Within LAK on r2SCAN geometries, a Ga atom (bonded to 5 O; 3.60 Å from the defect) at an O vacancy (charge 0; the missing O was bonded to 1 In, 1 Ga and 2 Zn; nearest metals Ga at 1.5 Å, Zn at 1.7 Å, In at 2.3 Å, Zn at 2.6 Å and Zn at 3.3 Å) in InGaZnO4 (amorphous) (remark: such values missed their lab check; a learned potential made the glass) is found to have a ⁷¹Ga C_Q of 15.4 MHz.